Computed values

Sc<sub>3</sub>Zr<sub>3</sub>MnSb<sub>2</sub> in P-62m, no. 189; DFT (PBEsol); ΔE<sub>f</sub> -0.5 eV atom⁻¹
Ce<sub>2</sub>Cu<sub>2</sub>O<sub>2</sub>TeS in Imma, no. 74; MACE-MPA-0 (machine-learned potential); ΔE<sub>f</sub> -1.9 eV atom⁻¹
Li2LaSbTe3S in Pm; PET-OMat-S+D3(BJ) (machine-learned potential); ΔE<sub>f</sub> -1.0 eV atom⁻¹
Hf4CP in I41md; DFT-LDA (remark: doubtful: it includes the strain energy of another functional's geometry); ΔE<sub>f</sub> -0.7 eV atom⁻¹
Sr<sub>2</sub>CdAsSb in Cmc2<sub>1</sub>, no. 36; PBEsol+D3(BJ) (remark: doubtful: it includes the strain energy of another functional's geometry); ΔE<sub>f</sub> -1.0 eV atom⁻¹
Ag<sub>2</sub>CuAl<sub>2</sub> in I4mm, no. 107; r2SCAN+rVV10; ΔE<sub>f</sub> 0.0 eV atom⁻¹
CaIn<sub>2</sub>GeCl<sub>6</sub> in R3, no. 146; DFT (PBEsol); ΔE<sub>f</sub> -1.3 eV atom⁻¹
Rb<sub>6</sub>OSe<sub>2</sub> in P-3m1, no. 164; MACE-MPA-0 (machine-learned potential); ΔE<sub>f</sub> -1.0 eV atom⁻¹
Zr<sub>3</sub>Pt<sub>2</sub>Se<sub>10</sub> in C2/m, no. 12; r2SCAN+D3(BJ); ΔE<sub>f</sub> -1.1 eV atom⁻¹
RuCo<sub>4</sub>NiIn<sub>2</sub> in R-3m, no. 166; DFT (PBEsol); ΔE<sub>f</sub> 0.2 eV atom⁻¹
Mg<sub>2</sub>CdZnTe<sub>4</sub> in C2, no. 5; PET-OMat-S+D3(BJ) (machine-learned potential); ΔE<sub>f</sub> -0.6 eV atom⁻¹
HfNbMoS<sub>6</sub> in R3, no. 146; MACE-MPA-0 (machine-learned potential) (remark: not the ground state; doubtful: it includes the strain energy of another functional's geometry); ΔE<sub>f</sub> -1.0 eV atom⁻¹